Ta(NtBu)(NEt2)3 adsorbed on Si(111), with one Cl on each top Si atom, intact molecule, surface coverage 0.65 nm^-2
functional: r²SCAN+rVV10
remark: the gap nearly closes, so it's sensitive to the cell and method
surface deformation energy: 0.01 eV
molecular deformation energy on adsorption: 0.04 eV
ΔE_int of the deformed adsorbate and slab: -0.81 eV
nonlocal dispersion contribution to the adsorption energy: -0.67 eV